Computed values

G0W0@ωB97X-D3(BJ)//ωB97X-D3(BJ) run on gaseous GeCl3(NHtBu), name: (tert-butylamino)trichlorogermane finished: ionization energy of occupied level 1, counted from the highest, degenerate levels grouped = 9.8 eV, ionization energy of occupied level 2, counted from the highest, degenerate levels grouped = 11.7 eV, ionization energy of occupied level 3, counted from the highest, degenerate levels grouped = 11.8 eV, ionization energy of occupied level 4, counted from the highest, degenerate levels grouped = 12.0 eV, ionization energy of occupied level 5, counted from the highest, degenerate levels grouped = 12.4 eV, ionization energy of occupied level 6, counted from the highest, degenerate levels grouped = 12.6 eV
G0W0@ωB97X-D3(BJ)//ωB97X-D3(BJ) run on gaseous Nb(O)H(OiPr)2, name: hydridodiisopropoxooxoniobium (remark: not checked against measurements) finished: ionization energy of occupied level 1, counted from the highest, degenerate levels grouped = 10.6 eV, ionization energy of occupied level 2, counted from the highest, degenerate levels grouped = 10.6 eV, ionization energy of occupied level 3, counted from the highest, degenerate levels grouped = 10.8 eV, ionization energy of occupied level 4, counted from the highest, degenerate levels grouped = 11.2 eV, ionization energy of occupied level 5, counted from the highest, degenerate levels grouped = 11.6 eV, ionization energy of occupied level 6, counted from the highest, degenerate levels grouped = 12.0 eV
G0W0@ωB97X-D3(BJ)//ωB97X-D3(BJ) run on gaseous RhCp(C2Me2), name: (2-butyne)(cyclopentadienyl)rhodium (remark: not checked against measurements) finished: ionization energy of occupied level 1, counted from the highest, degenerate levels grouped = 7.8 eV, ionization energy of occupied level 2, counted from the highest, degenerate levels grouped = 7.9 eV, ionization energy of occupied level 3, counted from the highest, degenerate levels grouped = 8.1 eV, ionization energy of occupied level 4, counted from the highest, degenerate levels grouped = 8.3 eV, ionization energy of occupied level 5, counted from the highest, degenerate levels grouped = 8.7 eV, ionization energy of occupied level 6, counted from the highest, degenerate levels grouped = 9.9 eV
G0W0@ωB97X-D3(BJ)//ωB97X-D3(BJ) run on gaseous SiF3(dmp), name: (3-dimethylaminopropyl)trifluorosilane finished: ionization energy of occupied level 1, counted from the highest, degenerate levels grouped = 10.3 eV, ionization energy of occupied level 2, counted from the highest, degenerate levels grouped = 11.8 eV, ionization energy of occupied level 3, counted from the highest, degenerate levels grouped = 12.5 eV, ionization energy of occupied level 4, counted from the highest, degenerate levels grouped = 12.8 eV, ionization energy of occupied level 5, counted from the highest, degenerate levels grouped = 13.5 eV, ionization energy of occupied level 6, counted from the highest, degenerate levels grouped = 13.7 eV
G0W0@ωB97X-D3(BJ)//ωB97X-D3(BJ) run on gaseous ZnMe2(NH3), name: amminedimethylzinc finished: ionization energy of occupied level 1, counted from the highest, degenerate levels grouped = 8.7 eV
G0W0@ωB97X-D3(BJ)//ωB97X-D3(BJ) run on gaseous Mo(EtCp)(CO)(NO), name: carbonyl(ethylcyclopentadienyl)(nitrosyl)molybdenum (remark: not checked against measurements) finished: ionization energy of occupied level 1, counted from the highest, degenerate levels grouped = 7.1 eV, ionization energy of occupied level 2, counted from the highest, degenerate levels grouped = 7.9 eV, ionization energy of occupied level 3, counted from the highest, degenerate levels grouped = 8.1 eV, ionization energy of occupied level 4, counted from the highest, degenerate levels grouped = 9.6 eV, ionization energy of occupied level 5, counted from the highest, degenerate levels grouped = 9.8 eV, ionization energy of occupied level 6, counted from the highest, degenerate levels grouped = 12.6 eV
G0W0@ωB97X-D3(BJ)//ωB97X-D3(BJ) run on gaseous Ti(CF3)(OMe)3, name: trimethoxo(trifluoromethyl)titanium (remark: not checked against measurements) finished: ionization energy of occupied level 1, counted from the highest, degenerate levels grouped = 10.3 eV, ionization energy of occupied level 2, counted from the highest, degenerate levels grouped = 10.9 eV, ionization energy of occupied level 3, counted from the highest, degenerate levels grouped = 11.3 eV, ionization energy of occupied level 4, counted from the highest, degenerate levels grouped = 11.8 eV, ionization energy of occupied level 5, counted from the highest, degenerate levels grouped = 14.1 eV, ionization energy of occupied level 6, counted from the highest, degenerate levels grouped = 14.6 eV
G0W0@ωB97X-D3(BJ)//ωB97X-D3(BJ) run on gaseous MgCp2(OH2), name: aquabis(cyclopentadienyl)magnesium finished: ionization energy of occupied level 1, counted from the highest, degenerate levels grouped = 7.7 eV
G0W0@ωB97X-D3(BJ)//ωB97X-D3(BJ) run on gaseous SeOF2, name: difluorooxoselenium finished: ionization energy of occupied level 1, counted from the highest, degenerate levels grouped = 12.4 eV, ionization energy of occupied level 2, counted from the highest, degenerate levels grouped = 13.1 eV, ionization energy of occupied level 3, counted from the highest, degenerate levels grouped = 14.1 eV, ionization energy of occupied level 4, counted from the highest, degenerate levels grouped = 15.6 eV, ionization energy of occupied level 5, counted from the highest, degenerate levels grouped = 16.2 eV, ionization energy of occupied level 6, counted from the highest, degenerate levels grouped = 17.3 eV
G0W0@ωB97X-D3(BJ)//ωB97X-D3(BJ) run on gaseous Cr(CO)5(NH3), name: amminepentacarbonylchromium (remark: not checked against measurements) finished: ionization energy of occupied level 1, counted from the highest, degenerate levels grouped = 7.3 eV, ionization energy of occupied level 2, counted from the highest, degenerate levels grouped = 7.7 eV, ionization energy of occupied level 3, counted from the highest, degenerate levels grouped = 13.0 eV, ionization energy of occupied level 4, counted from the highest, degenerate levels grouped = 13.5 eV, ionization energy of occupied level 5, counted from the highest, degenerate levels grouped = 13.6 eV, ionization energy of occupied level 6, counted from the highest, degenerate levels grouped = 14.1 eV
G0W0@ωB97X-D3(BJ)//ωB97X-D3(BJ) run on gaseous Sn(allyl)Me3, name: (allyl)trimethyltin finished: ionization energy of occupied level 1, counted from the highest, degenerate levels grouped = 8.7 eV
G0W0@ωB97X-D3(BJ)//ωB97X-D3(BJ) run on gaseous RhF2(NH2), name: amidodifluororhodium (remark: not checked against measurements; a ground state's spin is unsure) finished: ionization energy of occupied level 1, counted from the highest, degenerate levels grouped = 10.2 eV, ionization energy of occupied level 2, counted from the highest, degenerate levels grouped = 10.2 eV, ionization energy of occupied level 3, counted from the highest, degenerate levels grouped = 10.7 eV, ionization energy of occupied level 4, counted from the highest, degenerate levels grouped = 10.8 eV, ionization energy of occupied level 5, counted from the highest, degenerate levels grouped = 10.9 eV, ionization energy of occupied level 6, counted from the highest, degenerate levels grouped = 11.1 eV
G0W0@ωB97X-D3(BJ)//ωB97X-D3(BJ) run on gaseous BH2F, name: fluoroborane finished: ionization energy of occupied level 1, counted from the highest, degenerate levels grouped = 12.9 eV, ionization energy of occupied level 2, counted from the highest, degenerate levels grouped = 16.4 eV, ionization energy of occupied level 3, counted from the highest, degenerate levels grouped = 16.7 eV, ionization energy of occupied level 4, counted from the highest, degenerate levels grouped = 17.3 eV, ionization energy of occupied level 5, counted from the highest, degenerate levels grouped = 19.9 eV
G0W0@ωB97X-D3(BJ)//ωB97X-D3(BJ) run on gaseous NiCl2(tmeda), name: dichloro(tetramethylethylenediamine)nickel (remark: not checked against measurements) finished: ionization energy of occupied level 1, counted from the highest, degenerate levels grouped = 9.2 eV, ionization energy of occupied level 2, counted from the highest, degenerate levels grouped = 9.3 eV, ionization energy of occupied level 3, counted from the highest, degenerate levels grouped = 9.6 eV, ionization energy of occupied level 4, counted from the highest, degenerate levels grouped = 9.7 eV, ionization energy of occupied level 5, counted from the highest, degenerate levels grouped = 10.1 eV, ionization energy of occupied level 6, counted from the highest, degenerate levels grouped = 10.1 eV
G0W0@ωB97X-D3(BJ)//ωB97X-D3(BJ) run on gaseous MoO(NH2)2, name: diamidooxomolybdenum (remark: not checked against measurements; a ground state's spin is unsure) finished: ionization energy of occupied level 1, counted from the highest, degenerate levels grouped = 7.0 eV, ionization energy of occupied level 2, counted from the highest, degenerate levels grouped = 10.3 eV, ionization energy of occupied level 3, counted from the highest, degenerate levels grouped = 11.0 eV, ionization energy of occupied level 4, counted from the highest, degenerate levels grouped = 11.8 eV, ionization energy of occupied level 5, counted from the highest, degenerate levels grouped = 12.7 eV, ionization energy of occupied level 6, counted from the highest, degenerate levels grouped = 12.9 eV
G0W0@ωB97X-D3(BJ)//ωB97X-D3(BJ) run on gaseous MoCl2Br, name: bromodichloromolybdenum (remark: not checked against measurements) finished: ionization energy of occupied level 1, counted from the highest, degenerate levels grouped = 9.2 eV, ionization energy of occupied level 2, counted from the highest, degenerate levels grouped = 9.3 eV, ionization energy of occupied level 3, counted from the highest, degenerate levels grouped = 9.8 eV, ionization energy of occupied level 4, counted from the highest, degenerate levels grouped = 11.4 eV, ionization energy of occupied level 5, counted from the highest, degenerate levels grouped = 12.0 eV, ionization energy of occupied level 6, counted from the highest, degenerate levels grouped = 12.3 eV
G0W0@ωB97X-D3(BJ)//ωB97X-D3(BJ) run on gaseous WF3Cl3, name: trichlorotrifluorotungsten (remark: not checked against measurements) finished: ionization energy of occupied level 1, counted from the highest, degenerate levels grouped = 11.9 eV, ionization energy of occupied level 2, counted from the highest, degenerate levels grouped = 12.5 eV, ionization energy of occupied level 3, counted from the highest, degenerate levels grouped = 12.6 eV, ionization energy of occupied level 4, counted from the highest, degenerate levels grouped = 12.9 eV, ionization energy of occupied level 5, counted from the highest, degenerate levels grouped = 13.0 eV, ionization energy of occupied level 6, counted from the highest, degenerate levels grouped = 14.0 eV
G0W0@ωB97X-D3(BJ)//ωB97X-D3(BJ) run on gaseous ReI2, name: rhenium diiodide (remark: not checked against measurements) finished: ionization energy of occupied level 1, counted from the highest, degenerate levels grouped = 8.7 eV, ionization energy of occupied level 2, counted from the highest, degenerate levels grouped = 9.8 eV, ionization energy of occupied level 3, counted from the highest, degenerate levels grouped = 10.2 eV, ionization energy of occupied level 4, counted from the highest, degenerate levels grouped = 10.3 eV, ionization energy of occupied level 5, counted from the highest, degenerate levels grouped = 10.5 eV, ionization energy of occupied level 6, counted from the highest, degenerate levels grouped = 10.7 eV
G0W0@ωB97X-D3(BJ)//ωB97X-D3(BJ) run on gaseous PCl2(NCO), name: dichloro(isocyanato)phosphine finished: ionization energy of occupied level 1, counted from the highest, degenerate levels grouped = 10.3 eV, ionization energy of occupied level 2, counted from the highest, degenerate levels grouped = 11.7 eV, ionization energy of occupied level 3, counted from the highest, degenerate levels grouped = 12.0 eV, ionization energy of occupied level 4, counted from the highest, degenerate levels grouped = 12.5 eV, ionization energy of occupied level 5, counted from the highest, degenerate levels grouped = 12.8 eV, ionization energy of occupied level 6, counted from the highest, degenerate levels grouped = 13.0 eV
G0W0@ωB97X-D3(BJ)//ωB97X-D3(BJ) run on gaseous NF2, name: nitrogen difluoride (remark: not checked against measurements) finished: ionization energy of occupied level 1, counted from the highest, degenerate levels grouped = 12.2 eV, ionization energy of occupied level 2, counted from the highest, degenerate levels grouped = 14.6 eV, ionization energy of occupied level 3, counted from the highest, degenerate levels grouped = 15.2 eV, ionization energy of occupied level 4, counted from the highest, degenerate levels grouped = 16.4 eV, ionization energy of occupied level 5, counted from the highest, degenerate levels grouped = 17.4 eV, ionization energy of occupied level 6, counted from the highest, degenerate levels grouped = 18.5 eV
G0W0@ωB97X-D3(BJ)//ωB97X-D3(BJ) run on gaseous P(tBu)Cl2, name: (tert-butyl)dichlorophosphine finished: ionization energy of occupied level 1, counted from the highest, degenerate levels grouped = 9.5 eV, ionization energy of occupied level 2, counted from the highest, degenerate levels grouped = 11.4 eV, ionization energy of occupied level 3, counted from the highest, degenerate levels grouped = 11.8 eV, ionization energy of occupied level 4, counted from the highest, degenerate levels grouped = 12.4 eV, ionization energy of occupied level 5, counted from the highest, degenerate levels grouped = 12.7 eV, ionization energy of occupied level 6, counted from the highest, degenerate levels grouped = 13.1 eV
G0W0@ωB97X-D3(BJ)//ωB97X-D3(BJ) run on gaseous Pt(CO)2(PMe3), name: dicarbonyl(trimethylphosphine)platinum (remark: not checked against measurements) finished: ionization energy of occupied level 1, counted from the highest, degenerate levels grouped = 7.7 eV, ionization energy of occupied level 2, counted from the highest, degenerate levels grouped = 8.4 eV, ionization energy of occupied level 3, counted from the highest, degenerate levels grouped = 8.7 eV, ionization energy of occupied level 4, counted from the highest, degenerate levels grouped = 9.2 eV, ionization energy of occupied level 5, counted from the highest, degenerate levels grouped = 9.6 eV, ionization energy of occupied level 6, counted from the highest, degenerate levels grouped = 11.8 eV
G0W0@ωB97X-D3(BJ)//ωB97X-D3(BJ) run on gaseous AlMe2(NEtMe), name: (ethylmethylamido)dimethylaluminium finished: ionization energy of occupied level 1, counted from the highest, degenerate levels grouped = 8.4 eV